Calculated properties

crystal; system; method; remark; result
gaseous Mo(N2)⁻; sextet, anion of: (dinitrogen)molybdenum; ωB97X-D3(BJ); -; "harmonic frequency 1 of 3 (lowest to highest) 23 cm-1; harmonic frequency 2 of 3 (lowest to highest) 59 cm-1; harmonic frequency 3 of 3 (lowest to highest) 2494 cm-1"
low-k organosilicate glass (SiCOH) with a 2:3 CH3:Si ratio (Si27C18O45H54 supercell); reaction Si-O + HF → Si-F + H-O of one molecule with one Si-O bond, scission of a representative 1.61 Å bond, with 4 O around the attacked silicon and 2 Si subtending 145° at the leaving oxygen; rev-vdW-DF2 on r2SCAN+rVV10 geometries; "the same calculation in r2SCAN+rVV10 missed its lab check on reaction energies; the glass is a bond-switching model"; reaction energy ΔE referenced to the isolated molecule and the bare glass, negative if favorable -0.24 eV
C interstitial at the (101) twin boundary of MnP-type NiSi; solute coverage of 0.99 nm⁻²; r2SCAN meta-GGA; "not checked against measurements; a lower structure may exist"; minimum E_seg with respect to an equivalent bulk NiSi site (negative if bound) -1.35 eV
layered Ruddlesden-Popper perovskite Ca3Hf2O7; stress-free, space group Cmc21; r2SCAN+rVV10; not checked against measurements; "O contribution to the valence band maximum 0.94; Hf character of the CBM 0.77; Ca character of the CBM 0.16; O character of the CBM 0.07"